Calculations on barium niobium vanadium oxide (Ba$_2$Nb$_5$V$_3$O$_{12}$) [Cmmm] with G0W0 from r2SCAN yield a band narrowing at E$_F$ from r2SCAN to G0W0 of -4 %, a r2SCAN+G0W0 occupied QP bandwidth of 8.61 eV and a quasiparticle renormalization factor Z at E$_F$ from G₀W₀ on top of r²SCAN of 0.61.